Stillinger-Weber (force field) predicts that Zn6STe5 [P-4m2] has a V/N of 26.8 Å³/atom.

r2SCAN+rVV10 predicts that Cr2PBr2I [Pmm2] (NSP calculation) has a V/N of 21.7 Å³/atom.

MACE-MPA-0 (machine-learned potential) predicts that BaAl2SnO6 [I-42m] has a V/N of 11.5 Å³/atom.

MS2 gives TaNb2C3 [Cm] (remark: doubtful: it includes the strain energy of another functional's geometry) an energy difference ΔE with respect to the C2/m arrangement having 44% dissimilar-atom pairs of -0.098 meV/atom.

DFT-PBEsol gives LaAgTi2O6 [P4/mmm] (+1.2% isotropic strain within the (001) plane) a V/N of 11.7 Å³/atom.

DFT-PBE predicts that InGa6Sb7 [R3m] has a unit cell dimension a of 4.443 Å, a c of 76.08 Å, a D_calc of 5.306 g/cm^3 and a mean NN distance of 2.702 Å.

SevenNet-l3i5 (machine-learned potential) gives Hf3P2S3 [P-62m] a ΔE_f of -1.13 eV/atom.

DFT-PBEsol predicts that Mn2FeNi9 [P4/mmm] (remark: doubtful: it includes the strain energy of another functional's geometry) has a ΔE_f of -0.08 eV/atom.

PET-MAD-S 1.6 (machine-learned potential) gives MgZn3Sb2S [P4/mmm] a Voigt–Reuss–Hill shear modulus of 20.77 GPa, a VRH-averaged elastic modulus E of 55.12 GPa, a C11 of 86.58 GPa, a C12 of 38.75 GPa, a C13 of 22.85 GPa and a C33 of 139.4 GPa.

DFT-PBE gives Ba3Ti2SnO9 [Cmmm] (under +1.12% shear between [010] and [100]) (remark: doubtful) a harmonic average of the effective mass of holes over crystal directions of 1.251 m_e.

PET-MAD-S 1.6+D3(BJ) (machine-learned potential) predicts that BiPSeTe2 [R3m] has a lowest zone-center optical phonon frequency (negative if imaginary) of -28.93 cm⁻¹.

DFT-PBE gives a two-dimensional structure of WSeTe (+3% equibiaxial in-plane strain) a strain energy of 21.79 meV/atom and an average in-plane stress (tensile positive) of 3.221 N/m.

HSE06@PBE predicts that Hf3SnS8 [I-42m] has a computed bandgap energy of 1.95 eV.

DFT-PBEsol predicts that Fe5Co6Pt2Ni [P4mm] (uniaxial strain ε = +1.5% along [110]) has a unit cell dimension a of 2.829 Å, a c of 20.21 Å, a D_calc of 11.11 g/cm^3, a mean NN distance of 2.416 Å, a distance from cobalt to the closest atom in its first coordination shell of 2.367 Å and a longest Co bond length in the first coordination shell of 2.829 Å.

DFT (r2SCAN) predicts that Fe3RhN [Pm-3m] (+1.6% isotropic strain within the (111) plane) has a DOS near E_F (about ±0.2 eV) of 0.622 states/eV per atom, a spin polarization near E_F of -78.60 % and a highest spin magnetic moment among all atomic sites of 2.938 μB.

SevenNet-l3i5 (machine-learned potential) predicts that La3TiAl2O9 [P4/mmm] (remark: without LO-TO splitting) has a highest optical phonon frequency at Γ of 687 cm⁻¹.